DFT results

Crystal; Symmetry; Method; Result
Cs2AuNbS4; Fddd; r²SCAN+rVV10; "principal EFG component Vzz at the Au site -14.2 ×10²¹ V/m²; EFG asymmetry (Au) 0.17"
Ag2AuSn4; #12; DFT-r2SCAN; "principal EFG component Vzz at the Au site -1.95 ×10²¹ V/m²; EFG asymmetry (Au) 0.91; Au NQCC (absolute value) 25.8 MHz; highest Au NQR frequency 14.6 MHz"
SrZrTaIr2; I-4m2; DFT-r2SCAN; "principal EFG component Vzz at the Ir site -24.7 ×10²¹ V/m²; EFG asymmetry (Ir) 0.43; Ir NQCC (absolute value) 487 MHz; highest Ir NQR frequency 251 MHz"
LaIr2P2; #139; DFT-r2SCAN; "principal EFG component Vzz at the Ir site 5.71 ×10²¹ V/m²; EFG asymmetry (Ir) 0.00"
Ti3Pd2Pt; P4/mmm; DFT-r2SCAN; "principal EFG component Vzz at the Pd site -0.06 ×10²¹ V/m²; EFG asymmetry (Pd) 0.00; Pd NQCC (absolute value) 0.882 MHz; highest Pd NQR frequency 0.265 MHz; principal EFG component Vzz at the Pt site -7.23 ×10²¹ V/m²; EFG asymmetry (Pt) 0.00"
CsAuTiSe3; #12; r²SCAN+rVV10; "principal EFG component Vzz at the Au site -49.4 ×10²¹ V/m²; EFG asymmetry (Au) 0.29"
La2Ir2Al; #64; DFT-r2SCAN; "principal EFG component Vzz at the Ir site -27.1 ×10²¹ V/m²; EFG asymmetry (Ir) 0.22"
ScMg2ZrAg2Au2; #115; DFT-r2SCAN; "principal EFG component Vzz at the Au site -2.57 ×10²¹ V/m²; EFG asymmetry (Au) 0.48"
La6ZnIn2; P-62m; DFT-r2SCAN; "principal EFG component Vzz at the Zn site 4.66 ×10²¹ V/m²; EFG asymmetry (Zn) 0.02; Zn NQCC (absolute value) 13.8 MHz; highest Zn NQR frequency 4.13 MHz; principal EFG component Vzz at the In site 17.4 ×10²¹ V/m²; EFG asymmetry (In) 0.07"
La3IrAu2; C2/m; DFT-r2SCAN; "principal EFG component Vzz at the Ir site -6.18 ×10²¹ V/m²; EFG asymmetry (Ir) 0.13; Ir NQCC (absolute value) 122 MHz; highest Ir NQR frequency 61.2 MHz"
CeCuAsH; #164; DFT-r2SCAN; "principal EFG component Vzz at the Cu site -1.60 ×10²¹ V/m²; EFG asymmetry (Cu) 0.00; Cu NQCC (absolute value) 8.52 MHz; highest Cu NQR frequency 4.26 MHz; principal EFG component Vzz at the As site -2.57 ×10²¹ V/m²; EFG asymmetry (As) 0.00"
PtCu14Zn; #38; DFT-r2SCAN; "principal EFG component Vzz at the Pt site -4.87 ×10²¹ V/m²; EFG asymmetry (Pt) 0.67"